Simulation summary

DFT (PBEsol) gives orthorhombic ordered Ba0.5Sr0.5ZrO3 (Cmmm) a relative total energy (Pmm2 phase taken as zero) of -6.17 meV/atom.
WC predicts that tetragonal NbTiN2 (I41/amd) (remark: doubtful: it includes the strain energy of another functional's geometry) has a relative total energy (Pmm2 phase taken as zero) of -117.7 meV/atom.
MACE-MPA-0+D3(BJ) (machine-learned potential) gives cubic SnZrSr2O6 (Fm-3m) a relative total energy (Pmm2 phase taken as zero) of -24.80 meV/atom.
revPBE predicts that hexagonal Re3Mo (P-6m2) (remark: doubtful: it includes the strain energy of another functional's geometry) has a relative total energy (Pmm2 phase taken as zero) of -6.35 meV/atom.
MS2 gives rock-salt SiC (remark: doubtful: it includes the strain energy of another functional's geometry) a relative total energy (Pmm2 phase taken as zero) of -315.8 meV/atom.
DFT (r2SCAN) gives orthorhombic Ta2O5 (Cmmm) a relative total energy (Pmm2 phase taken as zero) of -27.83 meV/atom.
SevenNet-0 (machine-learned potential) gives tetragonal ordered SrZr0.5Ti0.5O3 (P4mm) a relative total energy (Pmm2 phase taken as zero) of 5.95 meV/atom.
DFT (r2SCAN) gives tetragonal ordered PbZr0.5Ti0.5O3 (P4mm) a relative total energy (Pmm2 phase taken as zero) of -9.08 meV/atom.